Relaxed structures from a DFT study of the gas-phase ligand exchange HfH2F2 + SiH4 → HfH3F + SiH3F

They can include metastable forms and fragments. Learned potentials proposed many of the starting structures.

The products' complex (2 F, 6 H, 1 Hf and 1 Si atoms, singlet), relaxed in ωB97X-D3(BJ):
10
pbc="F F F"
Hf 1.453 0.637 0.446
F 0.013 -0.622 -0.858
F 2.429 1.71 1.658
H 1.65 1.573 -1.146
H 2.359 -0.981 0.545
Si -1.608 -0.716 -0.506
H -2.164 0.647 -0.551
H -2.126 -1.546 -1.616
H -1.757 -1.397 0.791
H -0.249 0.696 1.237
